DFT results

Q: What does DD-PBE0 on HSE06 geometries give for Cu on Si's site in zinc-blende SiGe [F-43m] (an ordered alloy, charge 0, spin 1/2, about Cs symmetry, nucleus: Ge with 1 Cu at 2.39 Å and 3 Si at 2.39 to 2.40 Å, with the most spin) (remark: not the lowest state that a search found; not HSE06's ground state; probably depends on the cell's size; a mean over unlike nuclei or directions; sensitive to the k-mesh; rough, as it's sensitive to the k-mesh; the isotropic part lacks core polarization)?
A: The ⁷³Ge Fermi contact hyperfine interaction is -50.3 MHz and the ⁷³Ge axial hyperfine parameter b (defined by A∥ = a + 2b) is -10.2 MHz.

Task: estimate the PBEsol on HSE06 geometries result for a divacancy (V2) (VGe–VGe) in diamond-cubic germanium (at the measured lattice, charge -2, spin 1, about C2h symmetry, nucleus: Ge with 4 Ge at 2.45 to 2.52 Å, 2.52 Å from the atom with the most spin, mean of 4 alike) (remark: the ground state is unsure; probably depends on the cell's size; the isotropic part lacks core polarization).
Answer: ⁷³Ge Fermi contact hyperfine interaction -4.41 MHz and ⁷³Ge axial hyperfine parameter b (defined by A∥ = a + 2b) -0.78 MHz

Q: What does HSE06 give for F on O's site next to a vacancy of Ge in rutile GeO2 [P42/mnm] (charge -2, spin 1/2, about Cs symmetry, nucleus: Ge with 6 O at 1.75 to 1.98 Å, 4.32 Å from the atom with the most spin) (remark: the isotropic part lacks core polarization)?
A: The ⁷³Ge Fermi contact hyperfine interaction is 1.26 MHz and the ⁷³Ge axial hyperfine parameter b (defined by A∥ = a + 2b) is 0.01 MHz.